Simulation summary

DFT-r2SCAN run on orthorhombic CaCuIn2 (Cmcm, #63) finished: density = 6.26 g/cm³, energy above competing phases = 39 meV/atom, cohesive energy = 3.10 eV/atom, states at Fermi level = 0.28 per eV per atom
DFT-r2SCAN run on cubic Cu24Al5 (I-43m, #217) finished: density = 7.88 g/cm³, energy above competing phases = 74 meV/atom, cohesive energy = 3.91 eV/atom, states at Fermi level = 0.33 per eV per atom
DFT-r2SCAN run on Ac5Rh2O12 (C2/m) finished: density = 8.05 g/cm³, energy above competing phases = -16 meV/atom, cohesive energy = 6.02 eV/atom
r2SCAN+rVV10 run on CoSn-type PtTl finished: density = 15.43 g/cm³, energy above competing phases = 22 meV/atom, cohesive energy = 4.39 eV/atom, states at Fermi level = 0.26 per eV per atom
DFT-r2SCAN run on cubic Sr2CrNbO6 (Fm-3m, #225) finished: density = 5.65 g/cm³, energy above competing phases = -66 meV/atom, cohesive energy = 6.14 eV/atom
DFT-r2SCAN run on orthorhombic CeNiGa (Pnma, #62) finished: density = 8.11 g/cm³, energy above competing phases = 26 meV/atom, cohesive energy = 4.40 eV/atom, states at Fermi level = 1.18 per eV per atom
DFT-r2SCAN run on trigonal Nd2Co6Ni6Ge8H (P3m1, #156), no spin finished: density = 8.70 g/cm³, states at Fermi level = 0.669 per eV per atom
DFT-r2SCAN run on hexagonal Ca3Au5 (P-62m, #189) finished: density = 10.08 g/cm³, energy above competing phases = -10 meV/atom, cohesive energy = 3.72 eV/atom, states at Fermi level = 0.30 per eV per atom